the gas-phase reaction V(NtBu)(OiPr)3 → V(NtBu)H(OiPr)2 + Me2CO was studied in r2SCAN-D4//PBE0-D3(BJ) (remark: not checked against measurements; the saddle lies below the separated products), where its one-step activation enthalpy at 298 K equals 179.3 kJ/mol.